DFT results

tetragonal AlAuPo4Zn2 (I-42m)
functional: r2SCAN+rVV10
average volume per atom: 32.0 Å^3/atom

tetragonal dititanium monoxide (P42/mnm)
functional: r²SCAN
average volume per atom: 12.2 Å^3/atom